Crystal & Symmetry & System & Functional & Remark & Result \\
\hline
L10 IrV & - & Ge on the Ir site, 1 in every 16 substituted & r²SCAN & - & density of electronic states g(E) within roughly 0.4 eV on either side of the Fermi level 0.913 states/eV per atom \\
Nb-Zn-Ga compound NbZn$_{2}$Ga & P4/mmm & neutral Ga-on-Nb antisite defect, 32-atom supercell, referenced to the pure elements & rev-vdW-DF2 & doubtful: it includes the strain energy of another functional's geometry & formation energy 2.28 eV \\
Np$_{2}$NSb & R-3m & (11-20) surface plane, 6.7 Å thick & PBEsol+SOC & - & electron work function 3.25 eV \\
Ti3Se & I-4 & (110) surface, 14.2 Å film & LDA & doubtful: it includes the strain energy of another functional's geometry & surface formation energy 1.73 J m⁻² \\